Computed values

Task: estimate the DFT (PBEsol) result for a neutral carbon interstitial defect in tetragonal Nb5Mo3 (P4/mmm) (32-atom cell, Nb-rich).
Answer: defect formation enthalpy ΔHf 0.28 eV

Q: What does DFT (PBEsol) give for orthorhombic HfTi2N2 (Immm) (remark: without LO-TO splitting)?
A: The top zone-centre optical mode is 623 cm⁻¹.

Task: estimate the HSE06 hybrid DFT result for trigonal MnFe (P-3m1).
Answer: volume 10.0 Å3/atom

Task: estimate the MACE-MPA-0 (machine-learned potential) result for a neutral lithium interstitial defect in trigonal MgH6Cu3O6Cl2 (P-3m1) (36-atom cell, from the pure elements).
Answer: defect formation enthalpy ΔHf -1.80 eV

Task: estimate the DFT (PBEsol) result for the (11-20) surface of trigonal CaMn2Sb2 (P-3m1) (8.3 Å film) (remark: not the ground state).
Answer: mean distance to the closest neighbouring atom 2.689 Å, extent of the slab's atomic coordinates along the surface normal 6.782 Å and shortest interatomic distance d_min 2.525 Å

Task: estimate the DFT-LDA result for a neutral H interstitial in Ge9Si (I-4) (40-atom cell, Si-rich) (remark: doubtful).
Answer: defect formation enthalpy ΔHf 1.23 eV

Q: What does r²SCAN+D3(BJ) give for substitutional chlorine on the sulfur site (site 3 of 6) in trigonal TiSn3S6Te2 (P3m1) (1 in 24)?
A: The length of lattice vector a is 3.704 Å, the unit-cell parameter c is 24.63 Å, the ⟨d⟩ from the doped site to its 3 NNs is 2.758 Å and the change in average atomic volume is 0.695 %.

Q: What does SOGGA give for the (11-20) surface of trigonal Sr6Pt2Au (P-31m) (3.7 Å film)?
A: The electronic density of states near the Fermi level (within about 0.2 eV) is 0.657 states/eV per atom.

Task: estimate the r2SCAN meta-GGA result for substitutional titanium on the germanium site in A15 triniobium germanide (1 in 8).
Answer: length of lattice vector a 5.155 Å, ⟨d⟩ from the doped site to its 12 NNs 2.902 Å and change in average atomic volume 0.478 %

Task: estimate the r²SCAN+SOC result for the (110) surface of Ti2MoCu (P4/mmm) (8.9 Å film).
Answer: calculated band gap Eg 0.00 eV

Q: What does r²SCAN+D3(BJ)-ATM give for I substituting for Se (3-fold site) in a sheet of HfSe3 (1 in 48) (remark: doubtful: it includes the strain energy of another functional's geometry)?
A: The ΔE_sub is 0.30 eV.

Task: estimate the r2SCAN meta-GGA result for a neutral zirconium-on-nickel antisite in monoclinic Zr2NiS4 (Cm) (35-atom cell).
Answer: calculated HOMO-LUMO energy gap ΔEHL 0.027 eV

Task: estimate the N12 result for substitutional bismuth on the antimony site (site 2 of 4) in monoclinic ordered AlAs0.375Sb0.625 (Pm) (1 in 20) (remark: doubtful: it includes the strain energy of another functional's geometry).
Answer: ΔE_sub 0.62 eV

Q: What does TASK give for the (100) surface of orthorhombic La2WO6 (Pmn21) (11.0 Å film)?
A: The calculated smallest valence-to-conduction band gap at the same k-point is 3.825 eV.

Q: What does HSE06 hybrid DFT give for trigonal FeCo3Ni2 (P3m1)?
A: The calculated band gap Eg is 0.00 eV.

Task: estimate the r2SCAN meta-GGA result for Ag substituting for Pd in Sc4RhPd2Ga (R-3m) (1 in 8).
Answer: ΔE_sub 1.25 eV